Computed values

In₃RhSn₂Y₃ (space group P6̄2m)
functional: r2SCAN
g(E_F): 0.27 per eV per atom